compound & space group & method & maximum integrated spin magnetization within an atomic sphere [μB] & mean spin-splitting energy over the uppermost 1 eV of the occupied bands [eV] & mean spin-splitting energy over the first 1 eV of the unoccupied bands [eV] & ΔE (lowest non-altermagnetic order minus lowest altermagnetic order) [meV per magnetic atom] \\
\hline
VSrCsF$_{6}$ & No. 74 & r2SCAN+U & 1.52 & 0.014 & 0.007 & 0.0 \\
RaGdAgTe3 & Cmcm & r2SCAN+rVV10 & 7.02 & 0.010 & 0.003 & -0.1 \\